DFT results

Within rev-vdW-DF2, substitutional O at a top-layer Si site of the Si-terminated tetragonal WSi<sub>2</sub>(112) surface (O relaxes off the site) (remark: this method missed its lab check on pure metals) is found to have a substitution energy (O taken from gaseous H2O minus H2, Si returned to solid Si) of -0.07 eV and a segregation energy (from the like site 4.4 Å deep, negative if this site is favored) of -3.37 eV.
Ag at an Cu site in a-Cu<sub>50</sub>Ta<sub>50</sub> (mean over sites) was studied in PBEsol on r²SCAN geometries (remark: not checked against measurements; a learned potential made the glass; only 2 sites gave a value), where its substitution energy (against bulk Ag and bulk Cu) equals 0.79 eV.
one C atom filling a single Ni vacancy 0.3 Å beneath the Ni/Si-terminated (111) facet of NiSi (axes b < a < c, C relaxes off the site) was studied in RPBE on rescaled rev-vdW-DF2 geometries (remark: the same calculation in rev-vdW-DF2 missed its lab check on pure metals), where its substitution energy (C taken from gaseous CH4 minus 2 H2, Ni returned to ferromagnetic solid Ni) equals 3.54 eV and its segregation energy (from the like site 4.0 Å deep, negative if this site is favored) equals -0.83 eV.
Within RPBE on rescaled rev-vdW-DF2 geometries, the Pt_Nb defect 4.1 Å beneath the Si-terminated (10-12) surface of NbSi<sub>2</sub> (remark: the same calculation in rev-vdW-DF2 missed its lab check on pure metals) is found to have a substitution energy (Pt taken from solid Pt, Nb returned to solid Nb) of 1.44 eV.
Within RPBE on rescaled rev-vdW-DF2 geometries, the Cu(110) slab with a single Sb-for-Cu substitution at 1.2 Å depth (Sb relaxes off the site) (remark: the same calculation in rev-vdW-DF2 missed its lab check on pure metals) is found to have a substitution energy (Sb taken from gaseous SbH3 minus 3/2 H2, Cu returned to solid Cu) of -1.35 eV and a segregation energy (from the like site 3.7 Å deep, negative if this site is favored) of -0.96 eV.
Ge incorporated at one Si lattice site lying 2.1 Å under the mixed Ru/Si termination of CsCl-type RuSi(110) was studied in BEEF-vdW on rescaled rev-vdW-DF2 geometries (remark: the same calculation in rev-vdW-DF2 missed its lab check on pure metals), where its substitution energy (Ge taken from solid Ge, Si returned to solid Si) equals 1.05 eV and its segregation energy (from the like site 4.2 Å deep, negative if this site is favored) equals 0.09 eV.
Within RPBE on rescaled rev-vdW-DF2 geometries, N in place of one Ta atom 3.3 Å below the N-terminated ε-TaN(10-11) surface (N relaxes off the site) (remark: the same calculation in rev-vdW-DF2 missed its lab check on pure metals) is found to have a substitution energy (N taken from gaseous NH3 minus 3/2 H2, Ta returned to solid Ta) of 5.83 eV.
one Al atom filling a single Si vacancy 5.0 Å beneath the Si/Ti-terminated (210) facet of TiSi (axes b < c < a) was studied in BEEF-vdW on rescaled rev-vdW-DF2 geometries (remark: the same calculation in rev-vdW-DF2 missed its lab check on pure metals), where its substitution energy (Al taken from solid Al, Si returned to solid Si) equals 0.92 eV.
Within RPBE on rescaled rev-vdW-DF2 geometries, the Al-terminated Al<sub>3</sub>Ta(110) slab with Br substituted at one Al site 1.1 Å below the surface (Br relaxes off the site) (remark: the same calculation in rev-vdW-DF2 missed its lab check on pure metals; metastable, as the impurity lies lower away from the site) is found to have a substitution energy (Br taken from gaseous HBr minus ½ H2, Al returned to solid Al) of 2.30 eV and a segregation energy (from the like site 4.0 Å deep, negative if this site is favored) of -2.19 eV.
Hf substituting for one Si atom at a depth of 0.5 Å in Si-terminated tetragonal MoSi<sub>2</sub>(112) was studied in RPBE on rescaled rev-vdW-DF2 geometries (remark: the same calculation in rev-vdW-DF2 missed its lab check on pure metals), where its substitution energy (Hf taken from solid Hf, Si returned to solid Si) equals 0.12 eV and its segregation energy (from the like site 4.4 Å deep, negative if this site is favored) equals -1.04 eV.
the Al-terminated RuAl(100) slab with N substituted at one Al site 5.8 Å below the surface (N relaxes off the site) was studied in RPBE on rescaled rev-vdW-DF2 geometries (remark: the same calculation in rev-vdW-DF2 missed its lab check on pure metals), where its substitution energy (N taken from gaseous NH3 minus 3/2 H2, Al returned to solid Al) equals 4.95 eV.
Within BEEF-vdW on rescaled rev-vdW-DF2 geometries, one phosphorus atom replacing aluminum in the uppermost plane of the aluminum-terminated (001) face of theta-CuAl<sub>2</sub> (remark: the same calculation in rev-vdW-DF2 missed its lab check on pure metals) is found to have a substitution energy (P taken from gaseous PH3 minus 3/2 H2, Al returned to solid Al) of -0.23 eV and a segregation energy (from the like site 4.7 Å deep, negative if this site is favored) of -0.74 eV.
Within RPBE on rescaled rev-vdW-DF2 geometries, platinum replacing one titanium atom 1.0 Å below the silicon-terminated (021) face of C49-TiSi<sub>2</sub> (axes a < c < b) (remark: the same calculation in rev-vdW-DF2 missed its lab check on pure metals; the real surface would probably be partly covered by its own adatoms) is found to have a substitution energy (Pt taken from solid Pt, Ti returned to solid Ti) of 0.65 eV and a segregation energy (from the like site 4.5 Å deep, negative if this site is favored) of -1.59 eV.
the Pd(111) slab with a single Mo-for-Pd substitution at 2.3 Å depth was studied in BEEF-vdW on rescaled rev-vdW-DF2 geometries (remark: the same calculation in rev-vdW-DF2 missed its lab check on pure metals), where its substitution energy (Mo taken from solid Mo, Pd returned to solid Pd) equals -1.17 eV and its segregation energy (from the like site 4.5 Å deep, negative if this site is favored) equals -0.16 eV.
one Si atom filling a single Al vacancy 4.9 Å beneath the Al/Sc-terminated (111) facet of Al<sub>3</sub>Sc was studied in RPBE on rescaled rev-vdW-DF2 geometries (remark: the same calculation in rev-vdW-DF2 missed its lab check on pure metals), where its substitution energy (Si taken from solid Si, Al returned to solid Al) equals 0.15 eV.
the Pt(111) slab with a single Ge-for-Pt substitution at 2.3 Å depth was studied in RPBE on rescaled rev-vdW-DF2 geometries (remark: the same calculation in rev-vdW-DF2 missed its lab check on pure metals), where its substitution energy (Ge taken from solid Ge, Pt returned to solid Pt) equals -1.02 eV and its segregation energy (from the like site 4.6 Å deep, negative if this site is favored) equals -0.17 eV.